Calculated properties

Cs₂MgI₄ (space group I4/mmm, #139), neutral I vacancy defect (next to 2 Mg), 35 atoms per supercell, pure elements as reference
functional: r2SCAN+rVV10
remark: doubtful: it includes the strain energy of another functional's geometry
formation energy: 3.91 eV

SrPd₄Ag (space group F4̄3m, #216), neutral Sr vacancy defect, 24 atoms per supercell, pure elements as reference
functional: OFR2
remark: doubtful
formation energy: 3.98 eV

RbKBrI (space group P4/mmm), neutral I vacancy, 32-atom cell, from the pure elements
functional: AM05
remark: doubtful: it includes the strain energy of another functional's geometry
formation energy: 4.09 eV

Sr2NiCuP2 (space group P-6m2), neutral P interstitial, 24-atom cell, from the pure elements
functional: PET-OMat-S (machine-learned potential)
formation energy: 0.82 eV

LaZr₈ (space group I4/mmm, #139), neutral Zr vacancy defect (next to 1 La and 11 Zr), in the zirconium-rich limit, using a cell of 27 atoms
functional: LDA
remark: doubtful: it includes the strain energy of another functional's geometry
formation energy: 1.62 eV

Ni₆In₂N (space group P4/mmm, #123), neutral native N interstitial, 36 atoms per supercell, pure elements as reference
functional: HSE06
remark: doubtful: it includes the strain energy of another functional's geometry
formation energy: 2.43 eV

HfRh2Ga (space group I4/mmm), neutral Ga vacancy, 32-atom cell, from the pure elements
functional: HSE06
remark: doubtful: it includes the strain energy of another functional's geometry
formation energy: 3.03 eV

Au7Ag3 (space group P-1), neutral Ag-on-Au antisite (site 1 of 4), 30-atom cell, Ag-rich
functional: r2SCAN+D4
remark: doubtful: it includes the strain energy of another functional's geometry
formation energy: -0.17 eV

NbRu2Pt (space group P4/mmm), neutral Pt vacancy, 32-atom cell, from the pure elements
functional: r2SCAN
formation energy: 3.92 eV

In₄PAs₂Sb (space group P1, #1), neutral In vacancy defect (next to 2 As and 2 Sb), 32 atoms per supercell, pure elements as reference
functional: mBEEF
remark: doubtful: it includes the strain energy of another functional's geometry
formation energy: 2.71 eV

La₂IrPt₃Ga₄ (space group P4̄m2, #115), neutral La vacancy defect, 30 atoms per supercell, pure elements as reference
functional: PBEsol
formation energy: 4.37 eV

Si4C3Sn (space group R3m), neutral Si vacancy (next to 1 C), 32-atom cell, from the pure elements
functional: PBEsol
formation energy: 0.22 eV

La₂Ni₂GeAs (space group P6̄m2, #187), neutral Ge on the As site, 24 atoms per supercell, pure elements as reference
functional: PET-OMAD-S (machine-learned potential)
formation energy: 1.04 eV

Nb4W2RuCu (space group R-3m), neutral W vacancy, 32-atom cell, from the pure elements
functional: r2SCAN
formation energy: 1.42 eV

HfTa₂Pt₂S₁₀ (space group P1̄, #2), neutral native Hf interstitial, 30 atoms per supercell, pure elements as reference
functional: BEEF-vdW
remark: doubtful: it includes the strain energy of another functional's geometry
formation energy: -2.19 eV

Nb₂CrMn (space group P4/mmm, #123), neutral Nb vacancy defect, 32 atoms per supercell, pure elements as reference
functional: BEEF-vdW
remark: doubtful: it includes the strain energy of another functional's geometry
formation energy: 4.54 eV

TaVFe₄ (space group F4̄3m, #216), neutral Ta on the vanadium site, 24 atoms per supercell, pure elements as reference
functional: MACE-MPA-0 (machine-learned potential)
formation energy: -0.51 eV

Y₂Pt₃AgGe₄ (space group P4̄m2, #115), neutral Pt on the Y site, 30 atoms per supercell, pure elements as reference
functional: HSE06
remark: doubtful: it includes the strain energy of another functional's geometry
formation energy: 3.96 eV

CdMg4ZnO6 (space group Cm), neutral Mg vacancy (site 1 of 4), 36-atom cell, from the pure elements
functional: r2SCAN
formation energy: 9.01 eV

TaNbCo₂Cu₂ (space group Cm, #8), neutral Cu vacancy defect (next to 1 Co and 5 Cu), 36 atoms per supercell, pure elements as reference
functional: r2SCAN
formation energy: 1.42 eV

GeSe (space group Cm, #8), neutral Ge vacancy defect (3-fold site), in the germanium-rich limit, using a cell of 30 atoms
functional: PBEsol
formation energy: 0.82 eV

LiCa2AgCl6 (space group R3), neutral Ag interstitial, 30-atom cell, from the pure elements
functional: PBEsol
formation energy: 2.69 eV

Co₃Pt₁₃ (space group Amm2, #38), neutral Pt vacancy defect (site 2 of 7), in the cobalt-rich limit, using a cell of 32 atoms
functional: SevenNet-0 (machine-learned potential)
formation energy: 1.00 eV

Sr₂Zn₄InAl₃ (space group P4̄m2, #115), neutral native Al interstitial, 30 atoms per supercell, pure elements as reference
functional: HSE06
remark: doubtful: it includes the strain energy of another functional's geometry
formation energy: 1.44 eV